{"formula": "AlGaRu", "sg": "No. 43", "case": "(010)-oriented surface", "xc": "r2SCAN", "specific surface energy [J/m2]": 1.9}